Computed values

* clean amorphous HfO₂, surface Hf atom (bonded to 5 O, and to O of the adsorbate; 1.9 Å below the adsorbate-free surface's top heavy atom) beside reacted EtOH (split into C2H5O (on Hf) and H (on O)), surface concentration Γ = 0.84 nm⁻²: PBEsol ΔSCF on r2SCAN+rVV10 geometries (remark: its lab check passed, but had no case like this; one small patch, and a learned potential made the glass; its calibration, in a metal, may not carry over; other products may be lower; less sure for a transition metal in a compound) Hf 4f7/2 binding energy (referenced to the vacuum level of the adsorbate-free surface, calibrated to one measured line) 21.25 eV